Calculated properties

regular Hf-O bond near the interface of HfO2/nitrided SiO2 on Si(001), 1.1 Å into the amorphous SiO2 from interface 2, the first interface of SiO2 with HfO2, total charge 0, reaction: Hf-O + H2O → Hf-OH + H-O; HSE06 + transition-state theory with a kT/h prefactor (remark: one path at one site in one model; no saddle lies above both ends; not checked against measurements); log10(k_f/s⁻¹) with zero-point energy correction at 125 °C: -14.6; log10(k_f/s⁻¹) with zero-point energy correction at 400 °C: -3.1
an O vacancy near the interface of SiO2 on the polar faces of Al0.25Ga0.75N, 1.0 Å into the amorphous SiO2 from interface 1, the metal face, (0001), of Al0.25Ga0.75N against SiO2, total charge 0, reaction: the O vacancy + H2 → 2 H on its cations; HSE06 + transition-state theory with a kT/h prefactor (remark: one path at one site in one model; the reactants have a lower arrangement; not checked against measurements); log10(k_f/s⁻¹) with zero-point energy correction at 125 °C: 7.2; log10(k_f/s⁻¹) with zero-point energy correction at 400 °C: 9.8